Task: estimate the r²SCAN+rVV10 result for Cs3RbMg2Br8 (space group P-3m1).
Answer: mean electron mass 0.39 m_e

Q: What does r²SCAN give for tetragonal WTl$_4$O$_5$ (space group I4/m)?
A: The mean electron mass is 0.93 m_e.